Calculated properties

DFT-HSE06 run on tetragonal BaAu₂O₂ in I4₁/amd finished: calculated band gap = 2.62 eV
r2SCAN+U run on triclinic CaMn₂Cm₂Ti₂O₁₂ in P1 finished: electron DOS mass mde = 3.1 m_0, Nc at 300 K = 1.4e+20 per cm³, energy distance to the next-lowest conduction band with the same spin orientation = 0.06 eV, mh* = 11 m_0, valence-band density-of-states effective mass = 11 m_0, effective density of states for holes at T = 300 K = 9.1e+20 per cm³